the aqueous cleavage of the Si-Si bond of SiF3-SiH2CH3 (a cluster model of carbon-doped silicon) by F⁻, 3 further explicit waters, etchant at 1 mol/L, associative path | DLPNO-CCSD(T)/CBS//B3LYP-D4 plus ωB97M-V/SMD solvation (remark: this method missed its lab check) | Gibbs energy barrier at 25 °C (largest rise from the reactants or any minimum reached first): 108.3 kJ/mol | log10 of the Eyring rate per bond in s⁻¹ (25 °C, 1 mol/L of etchant): -6.2